We ran r2SCAN ΔSCF on r2SCAN+rVV10 geometries on a C atom (in C8H11O2Si; bonded to 3 H and O; one of 2 alike) of the adsorbed product of the step O-H* + SiPh(OMe)3 → O-SiPh(OMe)2* + MeOH on amorphous SiO2 with 4.1 OH per nm² (coverage 0.69 per nm²) (remark: its lab check passed, but had no case like this; one small patch, and a learned potential made the glass; the surface is metastable, as it has a lower form; the product may have lower forms) and found that its C 1s core-level binding energy (CLBE, from the surface's pre-adsorption vacuum level, aligned to one measured peak) is 292.43 eV.
When a C atom (bonded to H, C and N, and to Ru of the surface; one of 2 alike) of intact adsorbed 1,3-dimethylimidazol-2-ylidene on (0001) face of ruthenium with 25% of its hcp hollows filled by oxygen in a 2×2 superstructure (at a coverage of 0.99/nm²) is calculated with RPBE ΔSCF on r2SCAN+rVV10 geometries (remark: its lab check passed, but had no case like this; a bond of the surface opens), the binding energy Eb of the carbon 1s level with respect to the Fermi energy after calibration to one experimental line is 285.46 eV.